Computed values

crystal & symmetry & method & calculated band gap [eV] \\
\hline
CGe$_5$ & #119 & OFR2 & 0.0 \\